diamond (carbon), substitutional Pt (PtC), q = +2, without phonon-carrier scattering by HSE06 (partly with r²SCAN force constants) + T-matrix and Boltzmann transport (remark: the same calculation in r2SCAN missed its lab check on dopants that give free carriers; from a small supercell, whose images affect the defect strongly) -> defect concentration for a 10% reduction in lattice thermal conductivity at 300 K 1.3e+18 per cm³, defect concentration for a 50% reduction in lattice thermal conductivity at 300 K 1.8e+19 per cm³
elementary step Ti(NH)F* → TiNF* + H* at the N/Ti-terminated (100) surface of TiN by optB88-vdW//rev-vdW-DF2 (remark: this method puts whole depositions too far uphill) -> ΔE of reaction with adsorbates at infinite separation 0.94 eV
In-Ga-Zn oxide (amorphous, 1:2:1 metal atomic ratio), O atom (bonded to 3 Ga at 1.88 to 1.90 Å), no defects, quench #4 by LAK on r²SCAN geometries (remark: such values missed their lab check; a learned potential made the glass) -> ¹⁷O C_Q 4.37 MHz
SiBr4(ads) → SiBr3(ads) + Br(ads) on Si-terminated NbSi2(10-12) by harmonic transition-state theory on optB88-vdW//rev-vdW-DF2 (remark: the same calculation in rev-vdW-DF2 missed its lab check on barriers) -> log10(k_1/s⁻¹), forward step, T = 200 °C 9.3, log10(k_1/s⁻¹), forward step, T = 300 °C 9.9, log10(k_1/s⁻¹), forward step, T = 400 °C 10.3, log10(k_rev/s⁻¹) at 300 °C, per site at unit coverages -2.7, log10 of the reactive uptake coefficient per gas-surface collision at T = 300 °C -1.6
HfGa2 in I41/amd, structure optimized with r2SCAN by HSE06 + Boltzmann transport with a constant relaxation time (remark: the same calculation in r2SCAN missed its lab check on Hall coefficients for a constant mean free path; a component's sign depends on the scattering that is assumed) -> ordinary Hall effect (OHE) coefficient in a weak a-axis magnetic field at 295 K (negative for electrons) 1.13 ×10⁻¹⁰ m³/C, ordinary Hall coefficient R_0 in the low-field limit (T = 295 K, H ∥ c, negative for electrons) -1.74 ×10⁻¹⁰ m³/C, 295 K ordinary Hall coeff. (low field, avg. over directions, − for electrons, + for holes) 0.176 ×10⁻¹⁰ m³/C
initially bare Cu(111), after adsorbing 4.6 H per nm², reaction 1/2 H2(g) → H(surface), 0.66 nm² cell by rev-vdW-DF2//r²SCAN+rVV10 (remark: r2SCAN+rVV10 missed its lab check) -> mean reaction energy between zero coverage and this coverage -0.21 eV, incremental reaction energy, averaged from 1.5 per nm² up to this coverage -0.21 eV
amorphous In-Ga-Zn oxide (In:Ga:Zn = 5:1:3), O atom (bonded to 2 In and 2 Zn; 3.19 Å from the defect) at an O vacancy holding two H (charge 0; as two H on metals; the missing O was bonded to 3 In and 1 Ga; nearest metals Ga at 1.9 Å, In at 2.3 Å, In at 2.3 Å, In at 2.4 Å and In at 3.5 Å) by LAK on r²SCAN geometries (remark: such values missed their lab check; a learned potential made the glass) -> ¹⁷O C_Q -2.82 MHz
In-Ga-Zn oxide (amorphous, 2:1:2 metal atomic ratio), In atom (with a share of the trapped electrons; neighbours O at 2.20, 2.24, 2.24, 2.32 and 2.39 Å; nearest metal Zn at 2.87 Å; 1.86 Å from the defect) at an O vacancy (charge 0; the missing O was bonded to 2 In, 1 Ga and 1 Zn; nearest metals Zn at 1.5 Å, In at 1.9 Å, Ga at 2.5 Å, In at 2.6 Å and Zn at 3.1 Å) by r2SCAN (remark: such values missed their lab check, which had only other elements; a learned potential made the glass) -> ¹¹⁵In quadrupolar coupling constant C_Q 139 MHz, EFG asymmetry parameter η 0.44